Task: estimate the r2SCAN meta-GGA result for a (110)-oriented surface of PdCoTiZr in P4mm, No. 99 (4.2 Å film).
Answer: surface formation energy 1.66 J/m^2

Task: estimate the HSE06 hybrid DFT result for an In atom occupying a Si lattice site (In(Si)) (3-fold site) in Cu4Hf3Si4 in C2/m, No. 12 (1 in 12).
Answer: near-Fermi-level density of states (DOS, window half-width ≈ 0.4 eV) 0.298 states/eV per atom

Q: What does HSE06 hybrid DFT give for a Ga atom occupying a Hg lattice site (Ga(Hg)) (site 2 of 2) in ordered Cd0.2Hg0.8Te in Cm, No. 8 (1 in 12) (remark: doubtful)?
A: The substitutional energy is 0.26 eV.

Task: estimate the TM result for Sr2Au3Zn4Sn in P-4m2 (remark: doubtful: it includes the strain energy of another functional's geometry).
Answer: formation energy -0.39 eV atom⁻¹